1. AlTiN2 (I41/amd), one P atom captured by the Ti monovacancy, P coordinated to 3 N, one Al atom shifted from its own site onto the Ti sublattice, vacancy formation energy included, P referenced to P2 gas and removed Ti to elemental Ti: RPBE on rescaled r2SCAN geometries (remark: not checked against measurements) E_sol (no ZPE) 4.99 eV, ZPE-corrected solution energy (ZPE from r2SCAN) 5.04 eV
2. α-quartz GeO2 (P3121), C migration by the vacancy mechanism, path: the lowest for long-range travel along one line, on O's site, paired with a vacancy of O, charge -2: DFT (PBEsol) (remark: not checked against measurements) E_mig 2.26 eV
3. bare Nb(110) surface, ordered monolayer of the amine C12H27N (R-NH2 → RNH2*, R = dodecyl), areal density 4.34 nm⁻², 1-molecule supercell: rev-vdW-DF2 (remark: this kind of calculation missed its lab check; such changes were mostly too negative) overlayer-induced change in work function ΔW -2.61 eV
4. shorted capacitor of polar (Pca21) Hf0.5Zr0.5O2 (001) on Ti-ended TiN(111) and under Mo(110), 8 cation planes thick, ordered alloy, rock-salt TiN and bcc Mo strained to fit the film, abrupt single-domain model, polarization counted from cubic fluorite, polarized toward the top interface, planes counted from the interface that the polarization points away from: r2SCAN+rVV10 (remark: not checked against measurements) layer-averaged cation Bader charge (cation layer 7) 2.66 e, layer-averaged cation Bader charge (cation layer 8) 2.25 e